First-principles data

Calculations on p-type carriers in HgAgAsS3 [Cc, monoclinic] with r2SCAN+SOC yield a highest power factor over relaxation time (300 K) of 11 ×10¹⁰ W/(m K² s), a highest power factor over relaxation time (600 K) of 20 ×10¹⁰ W/(m K² s) and a highest power factor over relaxation time (900 K) of 25 ×10¹⁰ W/(m K² s).
With HSE06+SOC, we obtain for conduction electrons in MgSrBaP2 [Cmc21, orthorhombic] a highest power factor over relaxation time (with a coefficient of at least 100 microvolt per K, 300 K) of 3.5 ×10¹⁰ W/(m K² s), a highest power factor over relaxation time (with a coefficient of at least 100 microvolt per K, 600 K) of 9.7 ×10¹⁰ W/(m K² s) and a highest power factor over relaxation time (with a coefficient of at least 100 microvolt per K, 900 K) of 22 ×10¹⁰ W/(m K² s).
With HSE06+SOC, we obtain for p-type carriers in M-niobium pentoxide [I4/mmm, tetragonal] (remark: The holes are so heavy that they may hop rather than move in bands, which the calculation assumes) a highest power factor over relaxation time (300 K) of 6.0 ×10¹⁰ W/(m K² s), a highest power factor over relaxation time (600 K) of 11 ×10¹⁰ W/(m K² s) and a highest power factor over relaxation time (900 K) of 14 ×10¹⁰ W/(m K² s).
With r2SCAN+SOC, we obtain for p-type carriers in alpha-aluminum fluoride [R-3c, rhombohedral] (remark: The holes are so heavy that they may hop rather than move in bands, which the calculation assumes) a highest power factor over relaxation time (300 K) of 26 ×10¹⁰ W/(m K² s), a highest power factor over relaxation time (600 K) of 42 ×10¹⁰ W/(m K² s) and a highest power factor over relaxation time (900 K) of 45 ×10¹⁰ W/(m K² s).
Calculations on conduction electrons in CuAgBa2S2F2 [P-4m2, tetragonal] with r2SCAN+SOC yield a highest power factor over relaxation time (300 K) of 2.6 ×10¹⁰ W/(m K² s), a highest power factor over relaxation time (600 K) of 6.6 ×10¹⁰ W/(m K² s) and a highest power factor over relaxation time (900 K) of 11 ×10¹⁰ W/(m K² s).
With r2SCAN+SOC, we obtain for p-type carriers in KHTeOF4 [P21, monoclinic] (remark: The holes are so heavy that they may hop rather than move in bands, which the calculation assumes) a highest power factor over relaxation time (300 K) of 13 ×10¹⁰ W/(m K² s), a highest power factor over relaxation time (600 K) of 15 ×10¹⁰ W/(m K² s) and a highest power factor over relaxation time (900 K) of 14 ×10¹⁰ W/(m K² s).
Calculations on p-type carriers in anti-Ruddlesden–Popper Bi2Ca4O with r2SCAN+SOC (remark: The undoped crystal's own electrons and holes change the coefficient by 10 μV/K or more up to 10¹⁸ per cm³ at 900 K, and the second set's often at heavier doping and lower temperature too. Those values hang on the gap, and on giving electrons and holes the same relaxation time. r2SCAN usually makes a gap too narrow. HSE06 gives these bands a gap of 0.87 eV) yield a highest power factor over relaxation time (300 K) of 4.1 ×10¹⁰ W/(m K² s), a highest power factor over relaxation time (600 K) of 11 ×10¹⁰ W/(m K² s) and a highest power factor over relaxation time (900 K) of 19 ×10¹⁰ W/(m K² s).
Calculations on conduction electrons in aluminum arsenate [P3121, trigonal] with HSE06+SOC yield a highest power factor over relaxation time (300 K) of 2.9 ×10¹⁰ W/(m K² s), a highest power factor over relaxation time (600 K) of 8.1 ×10¹⁰ W/(m K² s) and a highest power factor over relaxation time (900 K) of 14 ×10¹⁰ W/(m K² s).
With r2SCAN+SOC, we obtain for electrons in Er2O2(CN2) [P-3m1] a highest power factor over relaxation time (with a coefficient of at least 100 microvolt per K, 300 K) of 3.7 ×10¹⁰ W/(m K² s) and a highest power factor over relaxation time (with a coefficient of at least 100 microvolt per K, 600 K) of 11 ×10¹⁰ W/(m K² s).
Calculations on holes in As2P [C2/m] with HSE06+SOC yield a highest power factor over relaxation time (300 K) of 11 ×10¹⁰ W/(m K² s), a highest power factor over relaxation time (600 K) of 28 ×10¹⁰ W/(m K² s) and a highest power factor over relaxation time (900 K) of 46 ×10¹⁰ W/(m K² s).
With r2SCAN+SOC, we obtain for conduction electrons in GaBiO3 [R3c, rhombohedral] a highest power factor over relaxation time (300 K) of 10 ×10¹⁰ W/(m K² s), a highest power factor over relaxation time (600 K) of 26 ×10¹⁰ W/(m K² s) and a highest power factor over relaxation time (900 K) of 40 ×10¹⁰ W/(m K² s).
Calculations on holes in MgZnSi2P4 [I-4] with HSE06+SOC yield a highest power factor over relaxation time (with a coefficient of at least 100 microvolt per K, 300 K) of 17 ×10¹⁰ W/(m K² s).
Calculations on conduction electrons in SnBa3O [Imma, orthorhombic] with r2SCAN+SOC (remark: The undoped crystal's own electrons and holes change the coefficient by 10 μV/K or more up to 10¹⁹ per cm³ at 300 K, up to 10²⁰ at 600 K and up to 10²⁰ at 900 K, and the second set's often at heavier doping and lower temperature too. Those values, of which some even have their sign reversed, hang on the gap, and on giving electrons and holes the same relaxation time. r2SCAN usually makes a gap too narrow. HSE06 gives these bands a gap of 0.02 eV) yield a highest power factor over relaxation time (300 K) of 6.5 ×10¹⁰ W/(m K² s), a highest power factor over relaxation time (600 K) of 24 ×10¹⁰ W/(m K² s) and a highest power factor over relaxation time (900 K) of 47 ×10¹⁰ W/(m K² s).
With HSE06+SOC, we obtain for holes in Cu2BeSnTe4 [I-4] a highest power factor over relaxation time (with a coefficient of at least 100 microvolt per K, 600 K) of 16 ×10¹⁰ W/(m K² s).
Calculations on electrons in LaBO3 [Pnma] with HSE06+SOC yield a highest power factor over relaxation time (600 K) of 24 ×10¹⁰ W/(m K² s) and a highest power factor over relaxation time (900 K) of 29 ×10¹⁰ W/(m K² s).
Calculations on conduction electrons in BaLi2Si [Pmmn, orthorhombic] with HSE06+SOC yield a highest power factor over relaxation time (300 K) of 2.6 ×10¹⁰ W/(m K² s), a highest power factor over relaxation time (600 K) of 7.7 ×10¹⁰ W/(m K² s) and a highest power factor over relaxation time (900 K) of 16 ×10¹⁰ W/(m K² s).